porous organosilicate glass (SiCOH) with a CH3:Si ratio of 2:3 (Si27C18O45H54 model), one He atom; PBE0-D3(BJ) on r²SCAN+rVV10 geometries (remark: not checked against measurements; the glass is a bond-switching model; in some cells the top is approximate, as no saddle converged); overall permeation barrier along the optimal minimum-energy path (MEP) through the glass, referenced to the isolated gas species (5-cell median) -0.02 eV; energy barrier for diffusion along the easiest path through the glass (highest point minus lowest-energy site, median of 5 supercells) 0.01 eV
amorphous SiO2 with one OH group per six Si atoms (Si36O75H6 model), one CO molecule, at the bottleneck of one simulation cell, centered 2.33 Å from the nearest atom of the unperturbed glass, shortest guest–host contact C···O 2.58 Å; r²SCAN+rVV10 (remark: not checked against measurements; the glass is a bond-switching model; what the saddle joins is unconfirmed); overall permeation barrier along the optimal minimum-energy path (MEP) through the glass, referenced to the isolated gas species 0.30 eV; percolation barrier for diffusion through the glass, measured from the deepest site 0.63 eV; zero-point energy correction to the permeation barrier 0.05 eV
amorphous Si36N22C28H54 (SiCN:H, [H] = 39 at.%), one N2 molecule, at the bottleneck of one simulation cell, centered 2.04 Å from the nearest atom of the unperturbed glass, shortest guest–host contact N···H 2.09 Å; PBE0-D3(BJ) on r²SCAN+rVV10 geometries (remark: not checked against measurements; the glass is a bond-switching model; the top is approximate, as no saddle converged); overall permeation barrier along the optimal minimum-energy path (MEP) through the glass, referenced to the isolated gas species 0.39 eV; percolation barrier for diffusion through the glass, measured from the deepest site 0.50 eV
amorphous SiO2, one HCl molecule, at one cell's bottleneck, in a ring of 8 Si and 8 O atoms, centred 2.03 Å from the nearest atom of the undisturbed glass, closest contact H to O 1.91 Å; rev-vdW-DF2 on r²SCAN+rVV10 geometries (remark: not checked against measurements; a learned potential made the glass); overall permeation barrier along the optimal minimum-energy path (MEP) through the glass, referenced to the isolated gas species 1.31 eV; percolation barrier for diffusion through the glass, measured from the deepest site 1.74 eV